Simulation summary

| Crystal | Space group | Functional | Remark | Result |
|---|---|---|---|---|
| Mg3Zn3S2Se2Te2 | P1 | DFT-r2SCAN | doubtful | reciprocal of the direction-averaged inverse hole effective mass 0.600 m0 |
| AgP3O6 | P2/m | DFT-PBEsol | - | reciprocal of the direction-averaged inverse hole effective mass 1.062 m0 |
| Fr2NaGaCl3F3 | Fmm2 | r2SCAN+D3(BJ)-ATM | - | reciprocal of the direction-averaged inverse hole effective mass 1.262 m0; largest normal-mode wavenumber at the simulation cell's Brillouin-zone center 522.8 cm⁻¹ |
| NaHgI3 | C2/m | r2SCAN+SOC | - | reciprocal of the direction-averaged inverse hole effective mass 0.592 m0 |
| ScNbS4 | P2/c | AM05 | doubtful: the gap is so narrow that the bands may be inverted | reciprocal of the direction-averaged inverse hole effective mass 0.178 m0 |
| Fr3Cs2HBr4 | C2/m | AM05 | doubtful | reciprocal of the direction-averaged inverse hole effective mass 2.706 m0 |
| Sr4As2HBr | R-3m | optB88-vdW | - | reciprocal of the direction-averaged inverse hole effective mass 0.765 m0; G_H 15.76 GPa; aggregate Young's modulus Y (VRH) 39.45 GPa; c11 57.61 GPa; c12 24.24 GPa |
| CsIn4Br5 | I4/m | WC | - | reciprocal of the direction-averaged inverse hole effective mass 0.691 m0 |
| Ba2Ga2Al2Se7S | Cm | DFT-PBEsol | - | reciprocal of the direction-averaged inverse hole effective mass 0.601 m0; G_H 16.85 GPa; aggregate Young's modulus Y (VRH) 42.75 GPa; largest normal-mode wavenumber at the simulation cell's Brillouin-zone center 425.1 cm⁻¹; energy relative to the composition-weighted average of BaGaAlS4 and BaGaAlSe4 in their P4/nbm forms 2.085 meV atom⁻¹; Hill-averaged Poisson ratio 0.269 |
| HgInGaTe4 | I-4 | DFT-PBEsol | - | reciprocal of the direction-averaged inverse hole effective mass 0.135 m0; G_H 16.55 GPa; aggregate Young's modulus Y (VRH) 41.80 GPa; c11 43.78 GPa; c12 23.82 GPa |
| MgGeN2 | I-42d | r2SCAN+D3(BJ)-ATM | - | reciprocal of the direction-averaged inverse hole effective mass 0.592 m0 |
| CsGaSe2 | C2/c | DFT-PBEsol | - | reciprocal of the direction-averaged inverse hole effective mass 1.251 m0; G_H 6.88 GPa; aggregate Young's modulus Y (VRH) 17.66 GPa; Hill-averaged Poisson ratio 0.283; polycrystalline longitudinal sound velocity 2.249 km s⁻¹ |
| LiMgAgTe2 | I-4m2 | DFT-PBEsol | - | reciprocal of the direction-averaged inverse hole effective mass 0.460 m0 |
| KBaHgSb | F-43m | vdW-DF3-opt2 | - | reciprocal of the direction-averaged inverse hole effective mass 0.427 m0; G_H 16.28 GPa; aggregate Young's modulus Y (VRH) 40.47 GPa; c11 44.08 GPa; c12 17.33 GPa |
| BaCu2SiSe2Te2 | C2 | DFT-r2SCAN | - | reciprocal of the direction-averaged inverse hole effective mass 1.399 m0 |
| InAl4P2As3 | R3m | DFT-r2SCAN | - | reciprocal of the direction-averaged inverse hole effective mass 0.302 m0 |